{"compound": "Si on N's site near the interface of Si3N4 on the polar faces of GaN", "system": "3.9 Å into the GaN from interface 1, the Ga face, (0001), of GaN against Si3N4", "method": "r2SCAN", "remark": "one site in one model; shallow levels aren't counted; includes a wider rearrangement of the stack", "thermodynamically stable charge state for EF at the GaN valence band maximum [e]": 3, "thermodynamically stable charge state at EF = E_CBM in GaN [e]": -1}